Computed values

With DD-r2SCAN, we obtain for a Sn dopant on an Y site (Sn_Y) in C-type Y2O3 (on Y bonded to 6 O at 2.28 Å on average, magnetization 0 μB per cell at charge -1 and 1 μB per cell at charge -2) (remark: one charge is never the lowest (negative U); from an extrapolated curve; such values missed their lab check) a Franck–Condon relaxation energy in charge state -2 after a vertical transition from charge state -1 of 1.47 eV and a HR factor, q = -2, starting at the q = -1 geometry of 70.
Calculations on a substitutional Co impurity (Co_C) in C in Fd-3m, cubic (net magnetization 0 μB (q = +1), 1 μB (q = 0)) with HISS (remark: such values missed their lab check) yield a Franck–Condon relaxation energy in charge state +1 after a vertical transition from charge state 0 of 0.28 eV, a HR factor, q = +1, starting at the q = 0 geometry of 5.8, an effective vibrational quantum ħΩ at charge +1 along the generalized coordinate Q between charge states +1 and 0 of 49 meV, a Franck–Condon relaxation energy in charge state 0 after a vertical transition from charge state +1 of 0.27 eV, a HR factor, q = 0, starting at the q = +1 geometry of 5.4 and an effective vibrational quantum ħΩ at charge 0 along the generalized coordinate Q between charge states +1 and 0 of 50 meV.
Calculations on a S dopant on an O site (S_O) in hafnium zirconium oxide (HfZrO4) in Pc, monoclinic (at an O site coordinated by 2 Hf and 2 Zr (mean distance 2.19 Å), magnetic moment 0 μB in charge state +4 and 1 μB in charge state +3, metastable configuration in charge state +3) with HSE06 (remark: it has rearranged away from the named sites; one charge is never the lowest (negative U); such values missed their lab check) yield a Franck–Condon relaxation energy in charge state +4 after a vertical transition from charge state +3 of 2.83 eV and a Franck–Condon relaxation energy in charge state +3 after a vertical transition from charge state +4 of 2.03 eV.
Calculations on a La dopant on a Hf site next to an interstitial Cu atom (La_Hf–Cu_i) in monoclinic HfO2 in P2_1/c, monoclinic (net magnetization 1 μB (q = +1), 0 μB (q = 0)) with HISS (remark: such values missed their lab check) yield a Franck–Condon relaxation energy in charge state +1 after a vertical transition from charge state 0 of 1.95 eV and a Franck–Condon relaxation energy in charge state 0 after a vertical transition from charge state +1 of 1.55 eV.
Calculations on a substitutional Au impurity next to a substitutional Ga impurity (Au_Si–Ga_Si) in diamond cubic Si (net magnetization 2 μB (q = 0), 1 μB (q = -1)) with HISS (remark: the spin is unsure; such values missed their lab check) yield a Franck–Condon relaxation energy in charge state 0 after a vertical transition from charge state -1 of 0.17 eV, a HR factor, q = 0, starting at the q = -1 geometry of 11, an effective vibrational quantum ħΩ at charge 0 along the generalized coordinate Q between charge states 0 and -1 of 16 meV, a Franck–Condon relaxation energy in charge state -1 after a vertical transition from charge state 0 of 0.16 eV, a HR factor, q = -1, starting at the q = 0 geometry of 11 and an effective vibrational quantum ħΩ at charge -1 along the generalized coordinate Q between charge states 0 and -1 of 16 meV.
With HSE06, we obtain for a W dopant on an In site next to a Ga-site vacancy (W_In–V_Ga) in indium gallium zinc oxide (InGaZnO4) in P2/m, monoclinic (cation-ordered structure, In site coordinated by 6 O, average distance 2.19 Å, total magnetic moment 0 μB for q = 0 and 1 μB for q = -1, metastable configuration for q = 0) (remark: the same atoms are lower as another defect; such values missed their lab check) a Franck–Condon relaxation energy in charge state 0 after a vertical transition from charge state -1 of 1.10 eV, a HR factor, q = 0, starting at the q = -1 geometry of 45, an effective vibrational quantum ħΩ at charge 0 along the generalized coordinate Q between charge states 0 and -1 of 20 meV, an effective vibrational quantum ħΩ at charge -1 along the generalized coordinate Q between charge states 0 and -1 of 20 meV and a PL FWHM (0 K, hole capture, initial charge -1) of 0.41 eV.
With DD-r2SCAN, we obtain for Al on Si's site next to Si on N's site in β-Si3N4 in P63/m (on the N site with 3 Si neighbours at a mean 1.73 Å, net spin 1 μB at charge +1 and 0 μB at charge 0) (remark: one charge is never the lowest (negative U); the pair isn't bound at some charges; such values missed their lab check) a Franck–Condon relaxation energy in charge state +1 after a vertical transition from charge state 0 of 0.93 eV, a HR factor, q = +1, starting at the q = 0 geometry of 20, an effective vibrational quantum ħΩ at charge +1 along the generalized coordinate Q between charge states +1 and 0 of 39 meV, a Franck–Condon relaxation energy in charge state 0 after a vertical transition from charge state +1 of 1.13 eV, a HR factor, q = 0, starting at the q = +1 geometry of 19 and an effective vibrational quantum ħΩ at charge 0 along the generalized coordinate Q between charge states +1 and 0 of 53 meV.
With HISS, we obtain for a C dopant on an As site next to an As-site vacancy (C_As–V_As) in ZB GaAs (net magnetization 0 μB (q = +2), 1 μB (q = +1)) (remark: one charge is never the lowest (negative U); such values missed their lab check) a Franck–Condon relaxation energy in charge state +2 after a vertical transition from charge state +1 of 0.59 eV, a HR factor, q = +2, starting at the q = +1 geometry of 43, an effective vibrational quantum ħΩ at charge +2 along the generalized coordinate Q between charge states +2 and +1 of 14 meV, a Franck–Condon relaxation energy in charge state +1 after a vertical transition from charge state +2 of 0.33 eV, a HR factor, q = +1, starting at the q = +2 geometry of 27 and an effective vibrational quantum ħΩ at charge +1 along the generalized coordinate Q between charge states +2 and +1 of 12 meV.
Calculations on an As dopant on a Si site next to a B dopant on a C site (As_Si–B_C) in 4H-SiC (on the quasi-cubic site of C and the quasi-cubic site of Si, net spin 1 μB at charge +1 and 0 μB at charge 0) with DD-r2SCAN (remark: such values missed their lab check) yield a Franck–Condon relaxation energy in charge state +1 after a vertical transition from charge state 0 of 0.29 eV, a HR factor, q = +1, starting at the q = 0 geometry of 4.3, an effective vibrational quantum ħΩ at charge +1 along the generalized coordinate Q between charge states +1 and 0 of 55 meV, a Franck–Condon relaxation energy in charge state 0 after a vertical transition from charge state +1 of 0.38 eV, a HR factor, q = 0, starting at the q = +1 geometry of 5.3 and an effective vibrational quantum ħΩ at charge 0 along the generalized coordinate Q between charge states +1 and 0 of 65 meV.
With r²SCAN, we obtain for a Pd dopant on an Al site (Pd_Al) in wurtzite AlN in P6_3mc, hexagonal (net magnetization 2 μB (q = -1), 1 μB (q = -2)) (remark: such values missed their lab check) a Franck–Condon relaxation energy in charge state -1 after a vertical transition from charge state -2 of 0.67 eV, a HR factor, q = -1, starting at the q = -2 geometry of 16, an effective vibrational quantum ħΩ at charge -1 along the generalized coordinate Q between charge states -1 and -2 of 34 meV, a Franck–Condon relaxation energy in charge state -2 after a vertical transition from charge state -1 of 0.60 eV, a HR factor, q = -2, starting at the q = -1 geometry of 15 and an effective vibrational quantum ħΩ at charge -2 along the generalized coordinate Q between charge states -1 and -2 of 29 meV.
Calculations on a Mg dopant on an Al site next to an interstitial H atom (Mg_Al–H_i) in corundum (Al2O3) (overall spin moment 1 μB when the defect charge is -1, 0 μB when it is -2, metastable arrangement when it is -1) with HISS (remark: one charge is never the lowest (negative U); the pair isn't bound at some charges; such values missed their lab check) yield a Franck–Condon relaxation energy in charge state -1 after a vertical transition from charge state -2 of 2.78 eV, a HR factor, q = -1, starting at the q = -2 geometry of 48, an effective vibrational quantum ħΩ at charge -1 along the generalized coordinate Q between charge states -1 and -2 of 54 meV, a Franck–Condon relaxation energy in charge state -2 after a vertical transition from charge state -1 of 2.68 eV, a HR factor, q = -2, starting at the q = -1 geometry of 46 and an effective vibrational quantum ħΩ at charge -2 along the generalized coordinate Q between charge states -1 and -2 of 54 meV.
Calculations on Be on Ga's site next to Zn on Ga's site in wurtzite GaN in P63mc (net spin 0 μB at charge 0 and 1 μB at charge -1) with HSE06 (remark: one charge is never the lowest (negative U); from an extrapolated curve; such values missed their lab check) yield a Franck–Condon relaxation energy in charge state 0 after a vertical transition from charge state -1 of 0.80 eV and a Franck–Condon relaxation energy in charge state -1 after a vertical transition from charge state 0 of 3.56 eV.